Computed values

Calculations on Ti2IrAl3 [R-3m] with SevenNet-0 (machine-learned potential) yield a lowest zone-centre optic mode frequency (negative when imaginary) of 62.71 cm^-1.
With MS-PBEl, we obtain for ordered YIn1.5Al1.5 [Pmmm, No. 47] a mean atomic volume of 21.9 Å3/atom.
Calculations on ZnCd2Hg3Te6 [P3m1, No. 156] with PET-MAD-S 1.6+D3(BJ) (machine-learned potential) yield a mean atomic volume of 33.6 Å3/atom.
With revTPSS, we obtain for ordered Zr0.5Ti1.5Ta [P4/mmm, No. 123] a mean atomic volume of 18.1 Å3/atom.